DFT results

Ag<sub>2</sub>Zn<sub>2</sub>FeHf (space group P-4m2, no. 115), 2 + 2 superlattice
functional: DFT (r2SCAN)
heat of formation: 0.1 eV per atom

BiInP2 (space group R3m)
functional: hybrid DFT (HSE06)
remark: doubtful: it includes the strain energy of another functional's geometry
heat of formation: 0.2 eV per atom